Calculations on a-Si₀.₆₁Y₀.₃₉O₁.₁₆N₀.₄₃ with r2SCAN+rVV10 (remark: a learned potential made the glass) yield a harmonic lattice specific heat CV at 100 K of 0.204 J/g·K, a harmonic lattice specific heat CV at 150 K of 0.320 J/g·K, a harmonic lattice specific heat CV at 200 K of 0.414 J/g·K, a harmonic lattice specific heat CV at 250 K of 0.491 J/g·K, a harmonic lattice specific heat CV at 300 K of 0.552 J/g·K and a harmonic lattice specific heat CV at 400 K of 0.642 J/g·K.